Computed values

Calculations on monoclinic LiMnF$_{4}$ (P2$_{1}$/c) with r²SCAN+U yield a local magnetic moment on Mn of 3.28 μ_B.

With r²SCAN, we obtain for orthorhombic FePd$_{5}$ (Cmmm) a local magnetic moment on Fe of 3.59 μ_B.